- the aqueous cleavage of the Si-N bond of Si(OH)3-N(CH3)2 (a cluster model of SiCN) by HF, 3 further explicit waters, etchant at 1 mol/L, associative path: r2SCAN-D4/SMD//B3LYP-D4 (remark: this method missed its lab check; the change with temperature is unreliable; ωB97M-V's Si-N barriers are far below those from measured etch rates) log10 of the Eyring rate constant per bond (s⁻¹) at 80 °C and 1 M etchant 10.7
- the aqueous oxidation of the In-P bond of In(OH)2(H2O)-PH2 (a cluster model of InP) by Cl2, 3 further explicit waters, etchant at 1 mol/L, multistep oxidation: PBE0-D3(BJ)/SMD//B3LYP-D4 (remark: this method missed its lab check; the change with temperature is unreliable; rough, as its top isn't a saddle; the metal has fewer neighbors than in many solids, so may react far more easily than its film; the metal may hold too few waters; ωB97M-V's barriers on metals are below measured ones) log10 of the Eyring rate constant per bond (s⁻¹) at 80 °C and 1 M etchant 11.0
- Si–Si bond breaking by HF attack on Si(SiH3)(OH)2-SiH3 in water (cluster model for Si), extra explicit waters: 3, etchant: 1 M, mechanism: associative: DLPNO-CCSD(T)/CBS//B3LYP-D4 plus ωB97M-V/SMD solvation (remark: this method missed its lab check; the change with temperature is unreliable) log10 of the Eyring rate constant per bond (s⁻¹) at 80 °C and 1 M etchant -0.9
- aqueous cleavage of the Si-O bond of Si(CH3)-O at a corner of the cage Si4O6, whose other corners bear H (a cluster model of a low-k organosilicate) by water, direct reaction in pure water with 3 more waters included explicitly, no intermediate adduct: r2SCAN-D4/SMD//B3LYP-D4 (remark: this method missed its lab check; the change with temperature is unreliable) log₁₀(k_TST/s⁻¹) per bond (pure H₂O, 80 °C) 1.0, log₁₀(k_TST/s⁻¹) per bond (pure H₂O, 160 °C) 1.5
- the aqueous cleavage of the Si-O bond of Si(CH3)(OCH3)(CH2OC(O)(C(CH3)(=CH2)))-OCH3 by OH⁻, 3 further explicit waters, etchant at 1 mol/L, associative path: ωB97M-V/C-PCM//B3LYP-D4 (remark: this method missed its lab check; the change with temperature is unreliable) log10 of the Eyring rate constant per bond (s⁻¹) at 80 °C and 1 M etchant 2.9
- aqueous-phase HF attack on a GeH(GeH3)2–H cluster representing germanium with cleavage of the Ge–H bond, no further explicit waters, etchant at 1 mol/L, direct path with no adduct: PBE0-D3(BJ)/SMD//B3LYP-D4 (remark: this method missed its lab check; the change with temperature is unreliable; ωB97M-V's barriers for Ge and SiGe are far above those from measured etch rates) log10 of the Eyring rate constant per bond (s⁻¹) at 80 °C and 1 M etchant -13.4
- H3PO4-assisted hydrolysis of the Si–O bond in the SiO2 cluster model Si(OH)F2-OSiH3 in aqueous solution, extra explicit waters: 3, etchant: 1 M, mechanism: associative: DLPNO-CCSD(T)/CBS//B3LYP-D4 plus ωB97M-V/SMD solvation (remark: this method missed its lab check; the change with temperature is unreliable) log10 of the Eyring rate constant per bond (s⁻¹) at 80 °C and 1 M etchant 0.2, log10 of the Eyring rate constant per bond (s⁻¹) at 160 °C and 1 M etchant 0.5
- Ge(OSiH3)(SiH3)2-SiH3 + OH⁻(aq) (Ge–Si cleavage, cluster model of SiGe under native oxide), extra explicit waters: 3, etchant: 1 M, mechanism: associative: PBE0-D3(BJ)/SMD//B3LYP-D4 (remark: this method missed its lab check; the change with temperature is unreliable; rough, as its top isn't a saddle; ωB97M-V's barriers for Ge and SiGe are far above those from measured etch rates) log10 of the Eyring rate constant per bond (s⁻¹) at 80 °C and 1 M etchant -4.3